DFT results

compound  space group  system  method  remark  result
Ag1 Al2 Cu1 S1 Te3  P1  -  r2SCAN  -  harmonic mean of the directional hole effective masses 0.370 mₑ; Voigt–Reuss–Hill shear modulus 23.36 GPa; modulus of elasticity (Hill average) 61.59 GPa; energy of mixing ΔE<sub>mix</sub> (reference states: Cu<sub>2</sub>Al<sub>2</sub>STe<sub>3</sub> and Ag<sub>2</sub>Al<sub>2</sub>STe<sub>3</sub>, both in space group C2) 8.143 meV per atom; ν (Hill average) 0.318; longitudinal wave speed c<sub>L</sub> in a polycrystal 4.171 km s⁻¹
Ba2 Si1 Sn1 Zn2  P-6m2  -  PBEsol  -  C33 62.56 GPa; C44 28.60 GPa; ν (Hill average) 0.240; longitudinal wave speed c<sub>L</sub> in a polycrystal 3.882 km s⁻¹; v<sub>t</sub> (polycrystal) 2.270 km s⁻¹; θ<sub>D</sub>^el 246.1 K
Ga3 Pt1 Ru2  -  slab cut parallel to the (010) plane, around 13 Å thick, {110} surface in the parent cubic setting  rMS-RPBEl  doubtful  density of states within about 0.2 eV of the Fermi energy 0.422 states/eV per atom
Hg2 Mg2 S1 Te3  Cm  -  r2SCAN  -  average volume per atom 32.1 Å³/atom
In1 Rh3  I4/mmm  (100) surface plane, film thickness 5.9 Å  HSE06  doubtful: it includes the strain energy of another functional's geometry  surface energy per unit area 2.05 J m⁻²
Ni1 Pd3  I4/mmm  -  mTASK  -  density of states within about 0.4 eV of the Fermi energy 1.040 states/eV per atom; spin polarization around the Fermi energy -63.48 %; largest on-site spin moment 1.162 μ_B
Ti<sub>2</sub>InN MAX phase  -  Pt at the Ti position (PtTi), on 1 of 16 sublattice sites  PBEsol  -  density of states within about 0.4 eV of the Fermi energy 0.484 states/eV per atom
In3 S1 Se2  P3m1  As at the Se position (AsSe) (site 1 of 4), on 1 of 12 sublattice sites  LDA  doubtful  net spin magnetic moment per cell 0.231 μ_B; largest on-site spin moment 0.065 μ_B
Ga1 H6 K2 Na1  Fm-3m  -  HSE06  -  average volume per atom 13.3 Å³/atom
Heusler HfCu<sub>2</sub>Al  Fm-3m  neutral Cu vacancy (VCu), 32-atom supercell, referenced to the pure elements  PET-OMat-S (machine-learned potential)  -  formation enthalpy 0.76 eV
TaSn3S8  P2/m  Se substituting for S (site 1 of 4), 1 in 16  optB88-vdW  -  density of states within about 0.4 eV of the Fermi energy 0.169 states/eV per atom
Ag2 Ba1 Ga4 Pd1  R-3m  (10-10) surface plane, film thickness 6.3 Å  HSE06  doubtful: it includes the strain energy of another functional's geometry  surface energy per unit area 0.78 J m⁻²